Computed values

* Mg₇ZnSi₄ (space group P4̄3m): PBEsol ΔEf -0.11 eV/atom
* Ga2Al2N3Sb (space group Cmm2): PBEsol ΔEf -0.25 eV/atom
* CdHg₃ZnSTe₄ (space group Cm): r2SCAN ΔEf -0.37 eV/atom
* Cd2MnTe3 (space group P63mc): MACE-MPA-0 (machine-learned potential) (remark: not the ground state) ΔEf -0.38 eV/atom
* Tl₃InP₂Bi₂ (space group C2): MACE-MPA-0 (machine-learned potential) ΔEf 0.14 eV/atom
* PbZn₃Se₂Te₂ (space group Amm2): PBEsol ΔEf -0.40 eV/atom
* LaYAl₂ (space group P4/mmm): r2SCAN ΔEf -0.43 eV/atom
* Mg₂Ir₃Zn₃ (space group Amm2): PET-MAD-S 1.6 (machine-learned potential) ΔEf -0.33 eV/atom